SrCaTiSnO6 in I-4, -0.5% biaxial strain in the (100) plane by PBE (remark: doubtful) -> conduction-band effective mass 0.71 m0
ordered W₀.₅Mo₀.₅S₂, atomically thin sheet, +1.5% uniaxial strain in its plane, at right angles to a shortest lattice vector by GFN1-xTB (tight binding) -> conduction-band effective mass 0.47 m0
CuTaO3 in R-3c by PBEsol -> conduction-band effective mass 0.57 m0
Mo4Se7Te in Pm, +3% biaxial strain in the (001) plane by PBE+D3(BJ) -> conduction-band effective mass 0.70 m0
Pb3ZrTi2O9 in Pm by LDA (remark: doubtful) -> conduction-band effective mass 1.00 m0
CdZnSe2 in P63mc, -1.5% biaxial strain in the (0001) plane by PBEsol -> conduction-band effective mass 0.07 m0
orthorhombic ZnSiN2 in Pna21 by r2SCAN -> conduction-band effective mass 0.34 m0
tetragonal ScTaO₄ in P4̄m2, tetragonal by r2SCAN (remark: doubtful) -> conduction-band effective mass 0.72 m0